Computed values

When CrMn2SbN (P4/mmm) is calculated with r²SCAN, the states at the Fermi level per eV per atom of its element (Cr 3d) is 0.39, the states at the Fermi level per eV per atom of its element (Mn 3d) is 0.30, the states at the Fermi level per eV per atom of its element (Sb 5s) is 0.021, the states at the Fermi level per eV per atom of its element (Sb 5p) is 0.28 and the states at the Fermi level per eV per atom of its element (N 2p) is 0.074.
We ran r²SCAN on LaNi3Rh2 (Cmmm) and found that its states at the Fermi level per eV per atom of its element (La 5d) is 0.21, its states at the Fermi level per eV per atom of its element (La 4f) is 0.063, its states at the Fermi level per eV per atom of its element (Ni 3d) is 1.03 and its states at the Fermi level per eV per atom of its element (Rh 4d) is 1.07.
We ran r²SCAN on ordered Mg0.375Zn0.625 (Cmmm) and found that its states at the Fermi level per eV per atom of its element (Zn 3d) is 0.006.
We ran r²SCAN on ZrFeZn2 (Cmcm) and found that its states at the Fermi level per eV per atom of its element (Zr 4d) is 1.19, its states at the Fermi level per eV per atom of its element (Fe 3d) is 0.76 and its states at the Fermi level per eV per atom of its element (Zn 3d) is 0.017.
We ran r²SCAN on Sc2Co3Si (P6_3/mmc) and found that its states at the Fermi level per eV per atom of its element (Sc 3d) is 0.55, its states at the Fermi level per eV per atom of its element (Co 3d) is 0.73 and its states at the Fermi level per eV per atom of its element (Si 3p) is 0.28.
We ran r²SCAN on Sr4PdIn (C2/c) and found that its states at the Fermi level per eV per atom of its element (Sr 4d) is 0.49, its states at the Fermi level per eV per atom of its element (Pd 4d) is 0.050, its states at the Fermi level per eV per atom of its element (In 5s) is 0.021 and its states at the Fermi level per eV per atom of its element (In 5p) is 0.86.
We ran r²SCAN on YCo3GeB (P6/mmm) and found that its states at the Fermi level per eV per atom of its element (Y 4d) is 0.26, its states at the Fermi level per eV per atom of its element (Co 3d) is 0.44, its states at the Fermi level per eV per atom of its element (Ge 4s) is 0.015, its states at the Fermi level per eV per atom of its element (Ge 4p) is 0.13 and its states at the Fermi level per eV per atom of its element (B 2p) is 0.055.
When Hf6GaAs2 (P-62m) is calculated with r²SCAN, the states at the Fermi level per eV per atom of its element (Hf 5d) is 0.32, the states at the Fermi level per eV per atom of its element (Ga 4s) is 0.006, the states at the Fermi level per eV per atom of its element (Ga 4p) is 0.036, the states at the Fermi level per eV per atom of its element (As 4s) is 0.002 and the states at the Fermi level per eV per atom of its element (As 4p) is 0.030.